Calculated properties

Compound, Space group, Case, Theory, Result
Na8Ta9N18, C2/m, -, DFT-r2SCAN, shear modulus 88 GPa; Young's modulus of elasticity 216 GPa
TaIr2, Cmmm, -, DFT-r2SCAN, cell volume per atom 15.2 A^3/atom
titanium vanadium oxide TiVO4, P2/m, -, r2SCAN+U, bulk modulus B0 173 GPa
zirconium gold nitride Zr2AuN, P6_3/mmc, (20-21)-oriented surface, DFT-r2SCAN, E_surf 1.59 J/m²
Li3VO4, Pmn21, (010) surface, r2SCAN+rVV10, E_surf 0.62 J/m²
CdK2GeO4, Pc, -, DFT-HSE06, ΔHf -1.62 eV atom⁻¹
SrNaTeF, P4/nmm, -, DFT-r2SCAN, magnetic moment 0.00 μB per atom
zirconium tantalum sulfide ZrTaS, P4/nmm, -, r2SCAN+rVV10, ΔHf -1.15 eV atom⁻¹
FeAsO7S, P-3, -, r2SCAN+U+rVV10, maximum local moment m_max 3.92 μ_B; volume magnetization μ0M 0.00 T; energy of the lowest non-ferromagnetic order relative to the ferromagnetic state -7 meV per magnetic atom
Ag6AuSc5Se12O48, C2/m, -, HSEsol, cell volume per atom 15.0 A^3/atom
Bi6WO12, R-3, -, r2SCAN+rVV10, ρ 9.38 g/cm³; formation energy with respect to competing phases 16 meV per atom; crystal binding energy relative to isolated atoms 4.64 eV atom⁻¹
Sr19SiO20, P2_1, -, DFT-r2SCAN, shear modulus 46 GPa; Young's modulus of elasticity 116 GPa